r2SCAN meta-GGA gives a (100) slab of TaNiP (Pnma) (outermost layer Ta, subsurface Ni) a specific surface energy of 2.5 J/m².
r2SCAN meta-GGA predicts that the (010) surface of Sr2Co2O5 (Cc) (ending in 2 O over O) has a specific surface energy of 0.8 J/m².